1. BiIn2O3F3 (space group #2): r2SCAN shear modulus 44 GPa, modulus of elasticity in tension 117 GPa
2. Sr2SnGe3(PO4)6 (space group #9): r2SCANh D_calc 4.06 g/cm^3, formation energy with respect to competing phases 12 meV atom⁻¹
3. K4Ba8SbAs3O4 (space group #1): r2SCAN+rVV10 shear modulus 20 GPa, modulus of elasticity in tension 50 GPa
4. CaGdTl2 (space group #123), (100) face: RPBE (remark: on the GdTl side of (100), next to Ca and Gd) activation barrier E_a for N2(ads) dissociation calculated with the RPBE functional 0.82 eV, DFT-RPBE transition state energy for dissociative chemisorption of N2 0.17 eV
5. BiTa7V7TcO40 (space group Cm): r2SCANh net magnetization 0.00 μ_B/atom
6. Mg2CdAs2 (space group #51): r2SCANh calculated minimum direct band gap 1.43 eV, calculated band gap with SOC 1.37 eV, D_calc 4.26 g/cm^3, formation energy with respect to competing phases 57 meV atom⁻¹
7. monazite-type lanthanum arsenate (space group #14), (110) face: r2SCAN E_vac − E_VBM 7.40 eV
8. PaON (space group Pnma): optB86b-vdW volume per atom 13.1 Å³ per atom
9. LaSn2Se2I3 (space group #63), (021) face: r2SCAN surface energy 0.09 J m⁻²
10. Cu7Sb2Te2 (space group #99): r2SCAN D_calc 8.05 g/cm^3, formation energy with respect to competing phases 44 meV atom⁻¹, atomisation energy per atom 3.35 eV atom⁻¹, DOS at the Fermi level 0.31 per eV per atom
11. CdBe4Te5 (space group #82), (210) face: r2SCAN+rVV10 surface energy 0.51 J m⁻²
12. BaTi9C6O6 (space group #12): r2SCAN net magnetization 0.00 μ_B/atom
13. LiHg10Zn6RuO18 (space group #1): r2SCAN ΔE_f -0.82 eV atom⁻¹
14. GdGe15Te31I (space group #1): r2SCAN+rVV10 volume per atom 33.9 Å³ per atom
15. CsHf2TaS6 (space group #193): r2SCAN volume per atom 28.8 Å³ per atom
16. LiTlBa2Mg4Cr2O8(PO4)4 (space group #146): r2SCAN+rVV10 D_calc 4.27 g/cm^3, formation energy with respect to competing phases 60 meV atom⁻¹, atomisation energy per atom 5.35 eV atom⁻¹
17. Ca12Bi8Sc11NbS16 (space group #164), (01-12) face: r2SCAN r2SCAN E_ads(H2, molecular) -0.29 eV
18. SrGa2O4 (strontium gallate) (space group #82): r2SCAN ΔE_f -2.39 eV atom⁻¹
19. KYO2 (space group #166): LAK D_calc 4.08 g/cm^3
20. LiRh4In5 (space group C2/m), (31-2) surface: r2SCAN+rVV10 workfunction 4.53 eV
21. InGa2Hf3Se9 (space group #162): r2SCAN+rVV10 bulk modulus B 33 GPa
22. Na2Ni7O14 (space group #148): r2SCAN+U calculated band gap 0.62 eV
23. Ta3BeB5 (space group #155): r2SCAN D_calc 11.98 g/cm^3, formation energy with respect to competing phases 19 meV atom⁻¹, atomisation energy per atom 7.24 eV atom⁻¹, DOS at the Fermi level 0.20 per eV per atom
24. Sr8Zr6TaMoO24 (space group #2): HSE06 calculated band gap 1.73 eV
25. Hf15N16 (space group Im-3m): r2SCAN+rVV10 elongation of the Wulff shape 1, ECS flatness 1, ⟨γ⟩_Wulff 1.95 J m⁻², energy of formation of a 5 nm nanocrystal -1.764 eV atom⁻¹
26. La3Co4Si2B2Br (space group #38): r2SCAN calculated band gap 0.00 eV
27. KGaSe2 (space group #140): r2SCAN+rVV10 net magnetization 0.00 μ_B/atom
28. Sr2ScO3F (space group P4/nmm): r2SCAN D_calc 4.53 g/cm^3, formation energy with respect to competing phases 18 meV atom⁻¹, atomisation energy per atom 6.00 eV atom⁻¹
29. macedonite (lead titanate): HSE06 calculated minimum direct band gap 3.98 eV, calculated band gap with SOC 3.05 eV
30. magnesite (magnesium carbonate): HSE06 calculated minimum direct band gap 7.77 eV, D_calc 3.00 g/cm^3, formation energy with respect to competing phases -124 meV atom⁻¹; vs observed: density = 2958 kg/m³, or 2.958 g/cm³ (trigonal, 298 K)
31. BaTaReO7 (space group R-3): r2SCAN volume per atom 15.5 Å³ per atom
32. Sn3WTe3Se2 (space group #7): HSE06+D3 net magnetization 0.00 μ_B/atom